crystal	space group	case	theory	remark	result
hydroxylated α-Al₂O₃(0001) slab bearing 15.3 bridging OH per square nanometer of surface	-	band of the symmetric Al-O stretch of OH bonded to two Al and Ru (mixed with the Al-O stretch of O bonded to two Al and Ru; one mode per cell) at the reacting site after the step O-H* + RuCp2 → O-Ru(C5H5)* + CpH, lateral cell size 1.4 nm²	DFT-PBEsol	not checked against measurements; the product may have lower forms; less sure, as it couples to atoms that were held; rough, from few k-points	infrared intensity per cell, sum of the two in-plane polarizations 200 km/mol
hexagonal La2O3	P-3m1	Hf on La's site next to a vacancy of O, charge -2, spin 3/2, on the O site with 4 La at a mean 2.39 Å, about C3v symmetry, nucleus: La with 7 O at 2.39 to 2.79 Å, 3.87 Å from the atom with the most spin, mean of 3 alike	hybrid DFT (HSE06)	hardly checked against measurements for such a metal; the ground state is unsure; the orbital term is left out, and may be large; the isotropic part lacks core polarization	¹³⁹La isotropic hyperfine coupling constant 1.02 MHz; axial component T of the ¹³⁹La A-tensor (A∥ = a_iso + 2T) 0.72 MHz
GaN (gallium(III) nitride)	-	complex formed by As substituting for N and B substituting for Ga, charge +4, C1 symmetry, local vibrational mode: the 5th highest of 5 found about its light atoms, in a phonon gap	DFT (r2SCAN)	further local modes may be missing	fractional contribution to the kinetic energy of the mode from one nitrogen atom located 1.47 Å from the defect boron 0.28; fractional contribution to the kinetic energy of the mode from one nitrogen atom located 1.44 Å from the defect boron 0.24; kinetic energy distribution (KED) fraction for the B atom in the defect 0.19; fractional contribution to the kinetic energy of the mode from one arsenic atom located 1.95 Å from the defect boron 0.02
lithium and phosphorus co-doped GaN, rocksalt phase, at 12.5% and 12.5% of the cation sites, respectively	-	zero pressure, one Ga₃₆Li₆P₆N₄₈ SQS	HSE06 on r²SCAN+rVV10 geometries	the same calculation in r2SCAN+rVV10 missed its lab check	ΔE vs. wurtzite (B4) 653.1 meV per formula unit
Si₃H₈* → SiH₃SiH₂SiH₂* + H* on Co/Si-terminated CoSi(100) with 2.6 acac per nm²	-	1.56 nm² cell, acac: acetylacetonate	r²SCAN+rVV10//rev-vdW-DF2	the same calculation in rev-vdW-DF2 missed its lab check on clean surfaces' barriers; an adsorbate has partly split; it may split as it lands; the slab's lower magnetic state isn't used	activation energy (E_a) relative to the adsorbed reactant state 0.78 eV
monoclinic HfO₂ (1̄11) surface after fluorination (18.3 × 10¹⁴ F atoms/cm²)	-	F atom (in a molecule with no bond to the surface; bonded to Cl; F-Cl 1.60 Å) of intact adsorbed ClF3, coverage 0.76 × 10¹⁴ cm⁻²	PBEsol ΔSCF on r²SCAN+rVV10 geometries	its lab check passed, but had no case like this; the surface is metastable, as it has a lower form; partly dissociated, with a bond stretched by over 18%; a bond of the surface opens; less sure, as electrons probably drifted into a level that the hole pulls down	F 1s BE (vs. E_vac of the adsorbate-free surface, one-point calibration to experiment) 694.27 eV
Al₃O₃N in non-crystalline form	-	reaction Al-N + H2 → Al-H + H-N of one molecule with one Al-N bond, at one 1.97 Å bond picked as typical, with the attacked Al bonded to 3 O and 2 N, and the leaving N to 4 Al at angles of 88°, 98° and 124° to the bond, at the transition state	r²SCAN+rVV10	a learned potential made the glass; other bonds change too	imaginary wavenumber ν̃‡ with the spectator glass atoms fixed 845 cm^-1; r(Al_attacked–N_leaving) 2.19 Å; Al···H separation of the attacked centre and the guest molecule's attacking atom 1.82 Å; interatomic distance between the reacting molecule's attacking H and the migrating H 1.20 Å; N(leaving)–H(transferred) distance 1.20 Å
cubic BN (boron nitride)	#216	Zr substituting for B, neutral charge state with 1 unpaired electron	HSE06 (partly with r²SCAN force constants) + T-matrix and Boltzmann transport	the same calculation in r2SCAN missed its lab check; leaves out scattering by the defect's spin or reorientation; from a small supercell, whose images affect the defect strongly; the force constants are rough	defect density required to reduce the lattice thermal conductivity by 10% at room temperature 2.1e+18 cm⁻³; defect density required to reduce the lattice thermal conductivity by 50% at room temperature 3.4e+19 cm⁻³
the aqueous half-reaction [Ni(HO2)(H2O)5]²⁺ + e⁻ ⇌ [Ni(HO2)(H2O)5]⁺	-	ligand, in any protonation state: peroxide	ωB97M-V/SMD//B3LYP-D4 with no outer waters and a literature proton hydration energy	this method missed its lab check; the method's mean absolute error on like measurements is 0.49 V; a ligand is largely a radical, so the oxidation state is only formal	standard electrode potential vs SHE 1.15 V
Si(111):H	-	neutral N atom on Si's site, 1.15 nm² slab cell	RPBE//r²SCAN+rVV10	r2SCAN+rVV10 missed its lab check; includes a rearrangement of the surface	E_seg, L8 → L1 (negative if favorable) -1.01 eV; E_seg, L8 → L2 (negative if favorable) -0.58 eV; E_seg, L8 → L3 (negative if favorable) -0.35 eV; energy of the substituent in layer 4 relative to layer 8 (negative if favourable) -0.13 eV
(0001)-oriented alpha-quartz SiO₂ substrate with 9.7 geminal surface hydroxyls per nm²	-	ordered monolayer of the aminosilane C11H19NSi (O-H* + R-SiMe2(NMe2) → O-SiMe2R* + HNMe2, R = benzyl), molecules packed at 2.44 per nm², 2 to a cell	rev-vdW-DF2	this kind of calculation missed its lab check; such changes were mostly too negative	surface-dipole contribution to the work function change on coating (vacuum-level step, no band bending) -0.72 eV
non-crystalline In–Ga–Zn oxide with [In]:[Ga]:[Zn] = 5:1:3	-	O atom (bonded to 3 In and 1 Zn; 3.72 Å from the defect) at interstitial H (charge +1; as a hydroxyl; nearest metals Ga at 2.5 Å, In at 2.6 Å, In at 2.6 Å, In at 2.9 Å and In at 3.1 Å)	DFT (r2SCAN)	such values missed their lab check; a learned potential made the glass	¹⁷O NMR quadrupolar coupling parameter C_Q 1.74 MHz; asymmetry parameter η of the electric field gradient tensor 0.88